formula; system; functional; remark; quadrupole coupling C_Q of ¹⁷O [MHz]
a-InGaZnO4 at a low density of 5.53 g/cm³; "O atom (bonded to 1 Ga and 3 Zn; 3.49 Å from the defect) at an O vacancy holding one H (charge -1; as H on metal; the missing O was bonded to 1 In, 1 Ga and 1 Zn; nearest metals Zn at 1.8 Å, In at 2.4 Å, Ga at 2.8 Å, In at 2.9 Å and Zn at 3.0 Å)"; LAK on r2SCAN geometries; "such values missed their lab check; a learned potential made the glass; metals trap two of the electrons, and in HSE06 such forms are almost never as stable as charge +1; includes a lasting rearrangement of the glass"; 1.90